Crystal & System & Method & Remark & E$_{HOMO}$ − E$_{vac}$ (atom side) [eV] & Lowest unoccupied molecular orbital (LUMO) energy with respect to the vacuum on the atom's side of the sheet [eV] \\
\hline
single Bi adatom on free-standing monolayer h-BN containing a B monovacancy with its 3 edge atoms substituted by O & as-landed position, N$_{sheet}$ = 71 with PBC & HSE06+rVV10 on r2SCAN+rVV10 geometries & - & -5.42 & -2.78 \\
Ti single atom on defective free-standing 1H-WS$_{2}$ monolayer with a seven-atom vacancy (1 W + its 6 S neighbours) & as-landed position, N$_{sheet}$ = 74 with PBC & HSE06+rVV10 on r2SCAN+rVV10 geometries & - & -6.00 & -5.33 \\
one Sn atom on free-standing pristine monolayer h-BN & where it lands, in a periodic sheet of 72 atoms & r2SCAN+rVV10 & - & -4.07 & -2.42 \\
Ag adatom on a free-standing 1H-MoS$_{2}$ monolayer with two neighbouring V_S2 column vacancies, top and bottom S missing in each & as-landed position, N$_{sheet}$ = 77 with PBC & r2SCAN+rVV10 & - & -5.45 & -4.92 \\
one Ca atom on free-standing pristine monolayer 1T-HfS2 & where it lands, in a periodic sheet of 48 atoms & HSE06+rVV10 on r2SCAN+rVV10 geometries & the spin state depends on the k-mesh & -3.99 & -3.73 \\
single Ag atom on unsupported 1H-phase MoSe$_{2}$ monolayer with one Mo atom removed & as-landed position, N$_{sheet}$ = 80 with PBC & HSE06+rVV10 on r2SCAN+rVV10 geometries & - & -5.46 & -4.83 \\
single Ta atom on unsupported 1H-phase WSe$_{2}$ monolayer with one W atom removed & adsorbed from above, 80-atom sheet supercell & r2SCAN+rVV10 & the spin state depends on the k-mesh & -5.33 & -5.22 \\
single Sb atom on freestanding pristine monolayer WS$_{2}$ in the 1H phase & as-landed position, N$_{sheet}$ = 81 with PBC & r2SCAN+rVV10 & - & -5.52 & -3.96 \\
one Cd atom on free-standing pristine monolayer 1T-ZrS2 & where it lands, in a periodic sheet of 48 atoms & r2SCAN+rVV10 & - & -5.53 & -5.09 \\
1H-MoS$_{2}$ monolayer, free-standing, with two side-by-side S vacancies in the upper S plane and one V atom & adsorbed from above, 79-atom sheet supercell & HSE06+rVV10 on r2SCAN+rVV10 geometries & - & -5.90 & -4.54 \\
one K adatom on free-standing monolayer h-BN with a tetravacancy (one N and its three neighbours removed) whose 6 rim atoms each hold one H & as-landed position, N$_{sheet}$ = 74 with PBC & HSE06+rVV10 on r2SCAN+rVV10 geometries & - & -2.68 & -1.89 \\
single Ca atom on unsupported 1H-phase MoS$_{2}$ monolayer with one Mo atom removed & as-landed position, N$_{sheet}$ = 80 with PBC & r2SCAN+rVV10 & - & -4.80 & -4.42 \\